Simulation summary

Within r2SCAN, an O atom (bonded to 4 In; 3.59 Å from the defect) at an O vacancy (charge +2; the missing O was bonded to 2 In and 2 Zn; nearest metals In at 2.2 Å, In at 2.3 Å, Zn at 2.4 Å, Zn at 2.8 Å and Zn at 3.0 Å) in amorphous indium gallium zinc oxide with an atomic ratio of In:Ga:Zn = 3:1:1 (remark: such values missed their lab check; a learned potential made the glass) is found to have a ¹⁷O C_Q of 1.50 MHz and a ηQ of 0.70.
the reaction Zr(CH3NCH2)(N(CH3)2)* → Zr(N(CH3)2)* + CH3NCH2* on Si-terminated ZrSi2(021) (axes c < a < b) was studied in rev-vdW-DF2 (remark: this method puts whole depositions too far uphill), where its ΔrE for separately adsorbed species equals 0.12 eV.
sphalerite-structure GaN:Yb (8.33 at.% of cations) (0 GPa, Ga44Yb4N48 quasirandom supercell, single configuration) was studied in HSE06 on r²SCAN+rVV10 geometries (remark: this method missed its lab check; 4f levels left out), where its calculated bandgap energy (counting any defect levels) equals 3.10 eV.
Within PBE0-D3(BJ)/SMD//B3LYP-D4 with 12 explicit outer waters, SO4²⁻ binding to [Ce(H2O)8]³⁺ in water to give [Ce(SO4)(H2O)7]⁺ with release of H2O (ligand, in any protonation state: sulfate) (remark: the same calculation in ωB97M-V/SMD missed its lab check; the method's mean absolute error on like measurements is 2.2 log units) is found to have a log K for binding at 25 °C of 6.3.
Within ωB97M-V/SMD//B3LYP-D4 with no outer waters, the aqueous [Hf(C2H3O2)(OH)5]²⁻ ion (distorted pentagonal bipyramidal, singlet, ligand bound by 2 carboxyl O; ligand, in any protonation state: acetate) is found to have an intrinsic atomic orbital (IAO) charge of the Hf atom of 1.62 e, an intrinsic atomic orbital charge on the acetate ligand of -0.65 e, a ⟨q_IAO⟩ of the OH ligands of -0.59 e and a maximum hydrogen IAO charge of 0.374 e.
the reaction 3 Ni(acac)2(g) + AlCl3(g) + 9/2 H2(g) → Ni3Al(s) + 6 CH3CCC(CH3)O(g) + 3 HCl(g) + 6 H2O(g) (acac: acetylacetonate) was studied in ωB97M-V with measured sublimation enthalpies and rev-vdW-DF2's formation energy of the solid (remark: this method missed its lab check), where its heat of reaction at 298 K (ΔH) equals 11.03 eV.
the F–Hg pair (neutral atoms, isolated) (b = 0 trajectory on the lowest electronic state found, as a function of relative translational energy) was studied in scalar-relativistic LDA (remark: not checked against measurements), where its distance of closest approach at 1000 eV equals 0.515 Å and its distance of closest approach at 3000 eV equals 0.3499 Å.
Within r2SCAN, the N-terminated rock-salt TaN(111) / hcp Ru(0001) junction (bottom-up sequence, lattice matching 3:4 (surface cells), largest strain 0.2%, in-plane rotation of close-packed rows 30° per successive crystal) (remark: an idealized interface) is found to have a net charge per unit area of the bottom TaN from Bader analysis of -2.7 e/nm² and an electrons lost per unit area by the upper Ru (Bader analysis, negative if gained) of 2.7 e/nm².
Within HSE06-D3(BJ)//r²SCAN+rVV10, the reaction O-H* + AlMe2(OiPr) → O-AlMe(OiPr)* + CH4 (AlMe2(OiPr) = isopropoxodimethylaluminium) at a full inhibitor layer of aniline (bound by aniline + OH* → C6H6N* + H2O; 4.5 per nm²), less one molecule per cell, on a-Al2O3 with a surface OH coverage of 7.2 per nm² (cell footprint 1.11 nm²) (remark: not checked against measurements; an unconfirmed saddle; one patch of a glass that a learned potential made; other bonds change too; the slab has a lower form) is found to have an ETS relative to the separated reactants of -0.40 eV, an ETS − EIS, with the adsorbed state as initial state (IS) of 0.66 eV and a change in transition-state energy on inhibition, inhibited minus uninhibited, most favourable site on each surface of 1.49 eV.
the Na–Hg pair (neutral atoms, isolated) (CM-frame energies, classical scattering off the repulsive wall of the lowest electronic state found) was studied in scalar-relativistic r²SCAN (remark: not checked against measurements), where its transport cross-section σtr at E = 100 eV equals 3.92 Å², its transport cross-section σtr at E = 300 eV equals 2.33 Å², its transport cross-section σtr at E = 1000 eV equals 1.19 Å² and its transport cross-section σtr at E = 3000 eV equals 0.592 Å².
the In_Si defect in the topmost plane of the Si-terminated (011) surface of IrSi (shortest axis b, longest axis c) was studied in r²SCAN+rVV10 on rescaled rev-vdW-DF2 geometries (remark: the same calculation in rev-vdW-DF2 missed its lab check on pure metals; reference state: a whole plane shifted sideways, so it may depend on the slab's size), where its E_seg (vs. equivalent site 4.5 Å deep, negative when this site is preferred) equals -1.49 eV.
C2H2 adsorbed on TiN(111) with a full monolayer of NH at the next N lattice sites (1.08 intact molecules per nm²) was studied in RPBE (remark: an idealized termination), where its shortest bond from adsorbate C to surface N equals 1.41 Å.